DFT results

With r2SCAN+rVV10//rev-vdW-DF2, we obtain for the reaction H2* + Br* → HBr* + H* on Si-terminated tetragonal WSi2(112) (remark: not checked against measurements) a reaction energy with each species adsorbed separately of 0.78 eV.
Calculations on AlHF2 adsorbed on Ir(111) with detailed balance with unit sticking on rev-vdW-DF2 (remark: this method missed its lab check on binding energies; a bond is so stretched that an adsorbate may be little more than its pieces) yield a log10 k_des (s⁻¹) at 200 °C of -10.0, a log10 k_des (s⁻¹) at 300 °C of -5.4 and a log10 k_des (s⁻¹) at 400 °C of -2.3.
Calculations on an O atom (neighbours Zn at 1.94 Å (which has 5 O), In at 2.10 Å (6 O), In at 2.19 Å (6 O), In at 2.27 Å (6 O)) in non-crystalline In–Ga–Zn oxide with [In]:[Ga]:[Zn] = 4:1:1 (defect-free, melt-quenched sample 4) with LAK ΔSCF on r2SCAN geometries (remark: not checked against measurements; a learned potential made the glass) yield an O 1s core-level binding energy shift relative to the O average in the defect-free film of -0.40 eV.
With transition-state theory on rev-vdW-DF2//r2SCAN+rVV10, we obtain for the reaction Mo(NMe2)4 → C8H23MoN4* + H* (by C-H scission; Mo(NMe2)4 = tetrakis(dimethylamido)molybdenum) at a full inhibitor layer of bis(dimethylamino)dimethylsilane (bound by SiMe2(NMe2)2 → SiC4H12N* + C2H6N*; 1.3 per nm²) on bare W(110) surface (1.48 nm² slab cell, gas phase at 10 Pa) (remark: not checked against measurements; with estimated vibrations) an Arrhenius Ea of the reaction from the adsorbed state at 250 °C of 1.59 eV, a log k (base 10, k in s⁻¹) for the surface reaction from the adsorbed state at 250 °C of -6.7, a log10(k_rev/s⁻¹) at 250 °C of 4.2 and a decadic logarithm of the reaction probability per incident molecule at 250 °C of -21.0.